Crystal  Symmetry  Case  Functional  Result  lab value
BaMnO<sub>6</sub>SrW  F-43m  -  WC  maximum spin magnetic moment on a single atom 4.428 μ_B  -
BrCs<sub>2</sub>F<sub>5</sub>KMo  I4mm  (001) plane strained biaxially by +3%, remaining dimensions unchanged  DFT (LDA)  maximum spin magnetic moment on a single atom 2.520 μ_B  -
CoF<sub>6</sub>Sr  R-3m  -  DFT-r2SCAN  maximum spin magnetic moment on a single atom 3.471 μ_B  -
Cs<sub>2</sub>F<sub>5</sub>MoO  I4mm  biaxial ε<sub>∥</sub> = -2.4%, (001) plane  DFT-r2SCAN  maximum spin magnetic moment on a single atom 0.534 μ_B; strain energy 1.881 meV atom⁻¹; mean in-plane normal stress in the tension-positive convention -0.603 GPa  -
RuNO2F6  Cmmm  -  r²SCAN+rVV10  maximum spin magnetic moment on a single atom 1.822 μ_B  -
manganese sulfide  I-4m2  -  B3LYP  maximum spin magnetic moment on a single atom 4.399 μ_B  MnS (α, Fm-3m): ordered moment 5 μB (for Mn, 4.2 K)
HfI<sub>6</sub>V  C2/m  -  mBEEF  maximum spin magnetic moment on a single atom 2.565 μ_B  -
CrF<sub>6</sub>GeIn  P3  -  DFT-HSE06  maximum spin magnetic moment on a single atom 2.578 μ_B  -